Calculated properties

[ωB97X-D3(BJ)] gaseous TiCp(OH)3⁺, doublet, cation of: (cyclopentadienyl)trihydroxotitanium: shortest Ti-C distance (center to ligand) = 2.384 Å, longest Ti-C distance (center to ligand) = 2.839 Å, shortest Ti-O distance (center to ligand) = 1.750 Å, longest Ti-O distance (center to ligand) = 1.760 Å, smallest Cp-Ti-O angle = 101 degrees, largest Cp-Ti-O angle = 125 degrees
[ωB97X-D3(BJ)] gaseous TiCp(NMe2)3⁻, doublet, anion of: (cyclopentadienyl)tris(dimethylamido)titanium: shortest Ti-C distance (center to ligand) = 2.438 Å, longest Ti-C distance (center to ligand) = 2.509 Å, shortest Ti-N distance (center to ligand) = 1.990 Å, longest Ti-N distance (center to ligand) = 2.008 Å, smallest Cp-Ti-N angle = 112 degrees, largest Cp-Ti-N angle = 125 degrees
[PBE0-D3(BJ)] gaseous TiCp2Cl2: shortest Ti-C distance (centre to ligand) = 2.354 Å, longest Ti-C distance (centre to ligand) = 2.403 Å, Ti-Cl distance (centre to ligand) = 2.319 Å, intrinsic atomic orbital charge on the central Ti = 1.20 e, Bader charge on the central Ti = 1.88 e
[ωB97X-D3(BJ)] gaseous TiEtCl⁻, quartet, rearranged, anion of: chloro(ethyl)titanium (remark: a ground state's spin is unsure): shortest Ti-C distance = 2.209 Å, Ti-Cl distance = 2.395 Å
[ωB97X-D3(BJ)] gaseous TiCp(OH)2⁻, triplet, anion of: (cyclopentadienyl)dihydroxotitanium (remark: a ground state's spin is unsure): shortest Ti-C distance (center to ligand) = 2.376 Å, longest Ti-C distance (center to ligand) = 2.446 Å, Ti-O distance (center to ligand) = 1.969 Å, smallest Cp-Ti-O angle = 126 degrees, largest Cp-Ti-O angle = 130 degrees, O-Ti-O angle = 104 degrees
[PBE0-D3(BJ)] gaseous Ti(MeCp)(NH2)3: shortest Ti-C distance (centre to ligand) = 2.366 Å, longest Ti-C distance (centre to ligand) = 2.427 Å, Ti-N distance (centre to ligand) = 1.906 Å, intrinsic atomic orbital charge on the central Ti = 1.35 e, Bader charge on the central Ti = 2.09 e
[PBE0-D3(BJ)] gaseous TiCp2(OMe)2: shortest Ti-C distance (centre to ligand) = 2.417 Å, longest Ti-C distance (centre to ligand) = 2.430 Å, Ti-O distance (centre to ligand) = 1.861 Å, intrinsic atomic orbital charge on the central Ti = 1.38 e, Bader charge on the central Ti = 2.05 e